Q: What does harmonic transition-state theory on rev-vdW-DF2 give for decomposition of adsorbed CHCHC to adsorbed CHC and adsorbed CH on Ir(211) with 5.5 preadsorbed O atoms per nm² (A = 1.09 nm²) (remark: this method missed its lab check on clean surfaces' barriers)?
A: The log₁₀ of the forward rate constant k<sub>f</sub> (s⁻¹) at 200 °C is -1.6, the log₁₀ of the forward rate constant k<sub>f</sub> (s⁻¹) at 300 °C is 1.0, the log₁₀ of the forward rate constant k<sub>f</sub> (s⁻¹) at 400 °C is 2.8 and the log10 of the reverse rate constant in s⁻¹ at 300 °C, per site at unit coverages is -2.5.